DFT results

[HSE06 hybrid DFT] interstitial H near the interface of nitrided SiO2 on 4H-SiC(11-20), 5.3 Å into the 4H-SiC from interface 2, bonded to 1 C + 1 Si at charge +1, bonded to 4 Si at charge -1 (remark: one site in one model; a metastable level; this method missed its lab check): transition level above valence band of 4H-SiC (+1/0) = 2.42 eV, transition level below conduction band of 4H-SiC (+1/0) = 0.71 eV, transition level above valence band of amorphous SiO2 (+1/0) = 5.02 eV, transition level below conduction band of amorphous SiO2 (+1/0) = 2.45 eV
[r2SCAN meta-GGA] amorphous InGaZnO4, O atom (bonded to 1 In, 1 Ga and 2 Zn; 3.82 Å from the defect) at interstitial H (charge -1; as H on metal; nearest metals In at 1.9 Å, Ga at 2.0 Å, Zn at 2.6 Å, Ga at 3.1 Å and Zn at 3.4 Å) (remark: such values missed their lab check; a learned potential made the glass; usually not the lowest form at this charge; the sign means little, as η is near 1): quadrupole coupling C_Q of ¹⁷O = 2.34 MHz, field-gradient asymmetry η = 0.94
[r²SCAN+rVV10] HBr adsorbed at the hydroxylated (111) facet of bixbyite-structured In₂O₃ bearing 3.4 bridging OH groups per nm², molecularly adsorbed at 0.56 per nm² (remark: at best metastable, as a reacted form is lower in r2SCAN+rVV10): net Bader charge on the adsorbate = -0.01 e, vacuum level shift on adsorption = -0.09 eV
[r²SCAN ΔSCF on HSE06 geometries] HfO₂/Si(001), O atom (bonded to 1 H at 0.96 Å and 3 Hf at 2.13 to 2.64 Å; bonded to the added H; 2.9 Å into the amorphous HfO2 from the interface) at interstitial H (charge +1; 2.2 Å into the amorphous HfO2 from the interface) in a stack (remark: atoms' shifts narrowly missed their lab check; one small model of the interface): core-level O 1s binding-energy shift (relative to the same atom without the defect) = 2.51 eV
[r²SCAN+SOC] LiAg₂Al in Fm-3m, r2SCAN-relaxed structure: ballistic conductance per area (across the (001) plane) = 0.849 ×10¹⁵ S/m², ballistic conductance per area (across the (110) plane) = 0.840 ×10¹⁵ S/m², ballistic conductance per area (across the (111) plane) = 0.868 ×10¹⁵ S/m²
[ωB97M-V/SMD//B3LYP-D4] oxidation of the Ge–Si bond in the SiGe cluster model GeH₂(SiH₃)-SiH₃ by HOCl in aqueous solution, concerted oxidation with 3 additional explicit waters, etchant concentration 1 mol L⁻¹ (remark: this method missed its lab check; ωB97M-V's barriers for Ge and SiGe are far above those from measured etch rates): gas-phase electronic part of the Gibbs energy barrier at 25 °C = 101.8 kJ/mol, continuum solvation part of the Gibbs energy barrier at 25 °C = -53.5 kJ/mol, zero-point part of the Gibbs energy barrier at 25 °C = 2.7 kJ/mol, thermal enthalpy part of the Gibbs energy barrier at 25 °C = 0.3 kJ/mol, entropic (-TΔS) part of the Gibbs energy barrier at 25 °C = 51.7 kJ/mol
[rev-vdW-DF2] CHC(C)O(ads) on Mo(111) (remark: this method missed its lab check): formation energy (against CH4(g), H2O(g) and H2(g)) = 2.23 eV
[CCSD(T)//ωB97X-D3(BJ)] reaction RuH(CO)₃(g) + e⁻ → Ru(CO)₃⁺(g) + H(g) + 2e⁻ (remark: not checked against measurements): thermochemical threshold energy at 0 K = 10.07 eV